Simulation summary

melt-quenched amorphous InGaZnO₄ (quench rate 3 K/ps), O atom (bonded to 2 In, 1 Ga and 1 Zn; 3.08 Å from the defect) at an O vacancy holding one H (charge +1; as H on metal; the missing O was bonded to 1 In, 1 Ga and 1 Zn; nearest metals In at 1.7 Å, Ga at 2.1 Å, Zn at 2.2 Å, Zn at 2.8 Å and Ga at 3.0 Å)
functional: HSE06 on r2SCAN geometries
remark: such values missed their lab check; a learned potential made the glass
¹⁷O quadrupole coupling constant (C_Q): -1.96 MHz